First-principles data

With dielectric-dependent PBE0, we obtain for a Sc0.8Hf0.2O0.97N0.42 gate dielectric on 4H-SiC (remark: a learned potential made the glass) a calculated insulator gap of 4.073 eV.